Simulation summary

crystal; system; theory; remark; result
a free-standing (001) film of 6 cation layers cut from monoclinic (P21/c) Hf0.5Zr0.5O2; Hf and Zr in alternate planes, 2×1 cell, bare, doped with 1 Ti for Hf per 53 Å² cell, dopants in the second cation layer at the face with the lower vacuum level before doping; one-shot HSE06 on r2SCAN+rVV10 orbitals and geometries; not checked against measurements; dopant solution energy (rutile TiO2 consumed, monoclinic HfO2 formed) 0.175 eV per Ti
substrate-free ZrO2 film 6 cation layers thick, cut parallel to the (101) plane of the tetragonal P42/nmc crystal; indexed on a 3.6 × 3.6 × 5.2 Å cell, with 2 H2O taken up on each face, doped with 1 Ti for Zr per 45 Å² cell, dopants in the second cation layer; r2SCAN on r2SCAN+rVV10 geometries; not checked against measurements; dopant solution energy (rutile TiO2 consumed, monoclinic ZrO2 formed) 0.233 eV per Ti
substrate-free HfO2 film 6 cation layers thick, cut parallel to the (101) plane of the tetragonal P42/nmc crystal; indexed on a 3.6 × 3.6 × 5.2 Å cell, with 2 H2O taken up on each face, doped with 1 Ti for Hf per 45 Å² cell, dopants in the middle layers; LDA on r2SCAN+rVV10 geometries; not checked against measurements; dopant solution energy (rutile TiO2 consumed, monoclinic HfO2 formed) 0.095 eV per Ti